Simulation summary

According to r2SCAN ΔSCF on r2SCAN+rVV10 geometries, a surface Al atom (bonded to 3 O, and to F of the adsorbate; 0.5 Å above the adsorbate-free surface's top heavy atom) beside the adsorbed product of the step WF5* → WF4* + F* (earlier: WF6 dissociates at its bond to F) on pristine α-Al2O3(0001) (coverage 0.73 per nm²) (remark: its lab check passed, but had no case like this; the product may have lower forms) has a core-level Al 2p3/2 binding-energy shift (relative to the substrate's own line) of -1.06 eV, an initial-state part of the Al 2p3/2 shift (relative to the substrate's own line) of -1.72 eV and a final-state (screening) part of the Al 2p3/2 shift (relative to the substrate's own line) of 0.66 eV. At the r2SCAN+rVV10 level, a shorted capacitor of wurtzite AlN (0001) between W(110) electrodes (8 cation planes thick, bcc W strained to fit the film, abrupt single-domain model, polarized from bottom to top, with one N vacancy in the layer of cation plane 2 from the bottom, one per 42 Å², neutral cell) (remark: not checked against measurements) shows a distance from the emptied site to the nearest N (after relaxation) of 2.89 Å and a distance from the emptied site to the nearest Al (after relaxation) of 1.82 Å. At the rev-vdW-DF2 level, Al(CH3CH(CH2)CH3)2Cp adsorbed on Al-terminated D023-ZrAl3(110) (remark: some starts fell apart, so it may be short-lived) shows a zero-point energy change on adsorption of -0.03 eV, a net Bader charge on the adsorbate of -0.83 e, a work function change on adsorption (one adsorbate per 2.45 nm²) of -0.22 eV and a highest harmonic wavenumber of the adsorbate of 3149 cm-1. At the RPBE//rev-vdW-DF2 level, CCHCH2CHCCHCO on Pt(111) (remark: the same calculation in rev-vdW-DF2 missed its lab check) shows a formation energy (against CH4(g), H2O(g) and H2(g)) of 9.67 eV.